HgB2TiO6 (R-3) by DFT (PBEsol) → enthalpy of formation -2.24 eV atom⁻¹
Pb2Ga2Te5 (Cm) by DFT (PBE) (remark: doubtful: it includes the strain energy of another functional's geometry) → enthalpy of formation -0.21 eV atom⁻¹
ordered Sc0.5Ga0.5N (P3m1) by MACE-MPA-0 (machine-learned potential) → enthalpy of formation -1.06 eV atom⁻¹
HfZrTi2Se8 (C222) by SevenNet-l3i5+D3(BJ) (machine-learned potential) (remark: doubtful: it relaxed to a cell whose proportions differ from the given one's by over 8%) → enthalpy of formation -1.05 eV atom⁻¹
Li3Mn5Tl4O12 (C2/m) by PBE+U → enthalpy of formation -1.60 eV atom⁻¹
TaW3 (P2/m) by DFT (PBE) → enthalpy of formation -0.08 eV atom⁻¹
BiSbSeTe2 (Imm2) by r2SCAN+D3(BJ) (remark: doubtful: it includes the strain energy of another functional's geometry) → enthalpy of formation -0.03 eV atom⁻¹
WV3SeTe7 (Pm) by rev-vdW-DF2 → enthalpy of formation -0.28 eV atom⁻¹